compound & system & method & remark & result \\
\hline
SiO$_{2}$(101) surface (α-cristobalite) bearing 4.9 OH/nm² as single silanols & reaction O-SbBr2* + H2O → O-SbBr(OH)* + HBr (co-reactant's ligand exchange; following O-H* + SbBr3 → O-SbBr2* + HBr; the grafted Sb is bonded to one O of the surface), 1.63 nm² cell & transition-state theory on ωB97M-V//r²SCAN+rVV10 & r2SCAN+rVV10 missed its lab check on barriers; a barrierless path may exist; a lower path may exist; the products lie above the transition state & log10 k (s⁻¹) for barrier crossing from the adsorbed state, 300 °C 4.0; log10 k (s⁻¹) for barrier crossing from the adsorbed state, 400 °C 5.1 \\
β-Si3N4(0001) with 6.0 OH and 6.0 NH per nm² & etch step (*N)2(*NH)SiF + HF(g) + NH3(g) → (*N)2SiF2···*NH2 + NH3(g) (HF adding across the Si-N back bond (to *NH), with NH3 as the proton's relay), 1.50 nm² cell & transition-state theory on rev-vdW-DF2//r²SCAN+rVV10 & r2SCAN+rVV10 missed its lab check on barriers; a lower path may exist; the surface is metastable, as it has a lower form & log10 k (k in s⁻¹) at 25 °C, starting from the adsorbed state -15.0; log10 k (k in s⁻¹) at 250 °C, starting from the adsorbed state -3.2; log10 k (k in s⁻¹) at 600 °C, starting from the adsorbed state 3.1 \\
otherwise H-passivated Ge(001)-2×1 surface & reaction Ga(C2H5)2* → GaH(C2H5)* + C2H4(g) (β-hydride elimination; the group's β H atom goes to the Ga atom that bore the alkyl) at the two atoms of one dimer (Ge-Ga(C2H5)2 and Ge-H), 2.56 nm² cell & transition-state theory on r²SCAN+rVV10 & not checked against measurements; the products lie above the transition state & lg(k/s⁻¹) at 300 °C 1.8; lg(k/s⁻¹) at 400 °C 3.5; lg(k/s⁻¹) at 500 °C 4.7 \\
(0001) surface of α-Al$_{2}$O$_{3}$, hydroxylated with 15.3 bridging OH per nm² & reaction O-H* + SiMeCl3 → O-SiMeCl2* + HCl (first ligand exchange), 1.37 nm² cell & transition-state theory on rev-vdW-DF2//r²SCAN+rVV10 & r2SCAN+rVV10 missed its lab check on barriers & log10 k for the surface reaction of the adsorbed reactant (k in s⁻¹, 300 °C) 3.5; log10 k for the surface reaction of the adsorbed reactant (k in s⁻¹, 400 °C) 4.8 \\